Computed values

Compound; Space group; System; Method; Remark; Result
cubic K2LiAlF6; Fm-3m; holes; r2SCAN+SOC; -; "Seebeck coefficient at 300 K (doping 1e+18 per cm³) 816 μV/K; Seebeck coefficient at 300 K (doping 1e+19 per cm³) 618 μV/K; Seebeck coefficient at 300 K (doping 1e+20 per cm³) 420 μV/K; Seebeck coefficient at 300 K (doping 1e+21 per cm³) 224 μV/K"
CdMg2TeSe2; Cmc21; hole carriers; r2SCAN+SOC; -; "Seebeck coefficient at 300 K (doping 1e+18 per cm³) 562 μV/K; Seebeck coefficient at 300 K (doping 1e+19 per cm³) 368 μV/K; Seebeck coefficient at 300 K (doping 1e+20 per cm³) 196 μV/K; Seebeck coefficient at 300 K (doping 1e+21 per cm³) 64 μV/K"
GeF2; P212121; electrons; HSE06+SOC; -; "Seebeck coefficient at 300 K (doping 1e+18 per cm³) -543 μV/K; Seebeck coefficient at 300 K (doping 1e+19 per cm³) -348 μV/K; Seebeck coefficient at 300 K (doping 1e+20 per cm³) -170 μV/K; Seebeck coefficient at 300 K (doping 1e+21 per cm³) -76 μV/K"
double perovskite barium zinc tungstate; -; electrons in the conduction band; HSE06+SOC; -; "Seebeck coefficient at 300 K (doping 1e+18 per cm³) -658 μV/K; Seebeck coefficient at 300 K (doping 1e+19 per cm³) -460 μV/K; Seebeck coefficient at 300 K (doping 1e+20 per cm³) -266 μV/K; Seebeck coefficient at 300 K (doping 1e+21 per cm³) -102 μV/K"
RbH2PO2; Pnma; electrons; r2SCAN+SOC; -; "Seebeck coefficient at 300 K (doping 1e+18 per cm³) -595 μV/K; Seebeck coefficient at 300 K (doping 1e+19 per cm³) -398 μV/K; Seebeck coefficient at 300 K (doping 1e+20 per cm³) -208 μV/K; Seebeck coefficient at 300 K (doping 1e+21 per cm³) -61 μV/K"
WBiSbO6; C2; hole carriers; HSE06+SOC; -; "Seebeck coefficient at 300 K (doping 1e+18 per cm³) 648 μV/K; Seebeck coefficient at 300 K (doping 1e+19 per cm³) 450 μV/K; Seebeck coefficient at 300 K (doping 1e+20 per cm³) 255 μV/K; Seebeck coefficient at 300 K (doping 1e+21 per cm³) 80 μV/K"
Zr2InC MAX phase; P63/mmc; electrons; HSE06+SOC; -; "Seebeck coefficient at 300 K (doping 1e+18 per cm³) -1 μV/K; Seebeck coefficient at 300 K (doping 1e+19 per cm³) -1 μV/K; Seebeck coefficient at 300 K (doping 1e+20 per cm³) -1 μV/K; Seebeck coefficient at 300 K (doping 1e+21 per cm³) 1 μV/K"
LiHoO2; P21/c; holes; r2SCAN+SOC; -; "Seebeck coefficient at 300 K (doping 1e+18 per cm³) 745 μV/K; Seebeck coefficient at 300 K (doping 1e+19 per cm³) 547 μV/K; Seebeck coefficient at 300 K (doping 1e+20 per cm³) 353 μV/K; Seebeck coefficient at 300 K (doping 1e+21 per cm³) 175 μV/K"
Sn2Cd2As3P; C2; hole carriers; r2SCAN+SOC; The undoped crystal's own electrons and holes change the coefficient by 10 μV/K or more up to 10¹⁸ per cm³ at 300 K, up to 10¹⁹ at 600 K and up to 10¹⁹ at 900 K, and the second set's often at heavier doping and lower temperature too. Those values, of which some even have their sign reversed, hang on the gap, and on giving electrons and holes the same relaxation time. r2SCAN usually makes a gap too narrow. HSE06 gives these bands a gap of 0.50 eV; "Seebeck coefficient at 300 K (doping 1e+18 per cm³) 374 μV/K; Seebeck coefficient at 300 K (doping 1e+19 per cm³) 223 μV/K; Seebeck coefficient at 300 K (doping 1e+20 per cm³) 108 μV/K; Seebeck coefficient at 300 K (doping 1e+21 per cm³) 43 μV/K"
Cu2ZnGeTe2S2; C2; holes; r2SCAN+SOC; The undoped crystal's own electrons and holes change the coefficient by 10 μV/K or more up to 10¹⁹ per cm³ at 600 K and up to 10²⁰ at 900 K, and the second set's often at heavier doping and lower temperature too. Those values, of which some even have their sign reversed, hang on the gap, and on giving electrons and holes the same relaxation time. r2SCAN usually makes a gap too narrow. HSE06 gives these bands a gap of 0.93 eV; "Seebeck coefficient at 300 K (doping 1e+18 per cm³) 507 μV/K; Seebeck coefficient at 300 K (doping 1e+19 per cm³) 316 μV/K; Seebeck coefficient at 300 K (doping 1e+20 per cm³) 152 μV/K; Seebeck coefficient at 300 K (doping 1e+21 per cm³) 66 μV/K"
SnCaTeO6; P312; hole carriers; HSE06+SOC; The holes are so heavy that they may hop rather than move in bands, which the calculation assumes; "Seebeck coefficient at 300 K (doping 1e+18 per cm³) 756 μV/K; Seebeck coefficient at 300 K (doping 1e+19 per cm³) 558 μV/K; Seebeck coefficient at 300 K (doping 1e+20 per cm³) 362 μV/K; Seebeck coefficient at 300 K (doping 1e+21 per cm³) 182 μV/K"
SbB2O4F; P32; electrons in the conduction band; HSE06+SOC; -; "Seebeck coefficient at 300 K (doping 1e+18 per cm³) -666 μV/K; Seebeck coefficient at 300 K (doping 1e+19 per cm³) -468 μV/K; Seebeck coefficient at 300 K (doping 1e+20 per cm³) -273 μV/K; Seebeck coefficient at 300 K (doping 1e+21 per cm³) -99 μV/K"
AuTbGe; P63mc; hole carriers; HSE06; -; "Seebeck coefficient at 300 K (doping 1e+18 per cm³) -27 μV/K; Seebeck coefficient at 300 K (doping 1e+19 per cm³) -26 μV/K; Seebeck coefficient at 300 K (doping 1e+20 per cm³) -10 μV/K"
ordered InSe0.5S0.5; P3m1; electrons in the conduction band; HSE06+SOC; -; "Seebeck coefficient at 300 K (doping 1e+18 per cm³) -294 μV/K; Seebeck coefficient at 300 K (doping 1e+19 per cm³) -121 μV/K; Seebeck coefficient at 300 K (doping 1e+20 per cm³) -63 μV/K"
CuAg2PO4; P1; electrons in the conduction band; HSE06+SOC; -; "Seebeck coefficient at 300 K (doping 1e+18 per cm³) -463 μV/K; Seebeck coefficient at 300 K (doping 1e+19 per cm³) -269 μV/K; Seebeck coefficient at 300 K (doping 1e+20 per cm³) -101 μV/K; Seebeck coefficient at 300 K (doping 1e+21 per cm³) -22 μV/K"
β2-ThNa2F6; -; electrons in the conduction band; r2SCAN+SOC; The electrons are so heavy that they may hop rather than move in bands, which the calculation assumes; "Seebeck coefficient at 300 K (doping 1e+18 per cm³) -817 μV/K; Seebeck coefficient at 300 K (doping 1e+19 per cm³) -619 μV/K; Seebeck coefficient at 300 K (doping 1e+20 per cm³) -420 μV/K; Seebeck coefficient at 300 K (doping 1e+21 per cm³) -217 μV/K"